Simulation summary

| Crystal | Symmetry | Theory | Incompressibility [GPa] |
|---|---|---|---|
| orthorhombic Ba$_{2}$FeSbSe$_{5}$ | Pnma | r2SCAN+rVV10 | 31 |
| Ca2In9Ga | P4/mmm | DFT-r2SCAN | 42 |